DFT results

formula & space group & case & method & calculated band gap [eV] \\
\hline
Ga$_{5}$As$_{4}$Sb & R3m & cell parameters taken from In$_{5}$As$_{4}$Sb & HSE & 0.00 \\
In$_{3}$CuLa & Fmm2 & - & DFT-LDA & 0.00 \\
Ga2Al2As3Bi & Fmm2 & - & HSE & 1.07 \\
Sn$_{2}$Zn$_{2}$SrBa & P$\bar{3}$m1 & - & GGA-PBEsol & 0.00 \\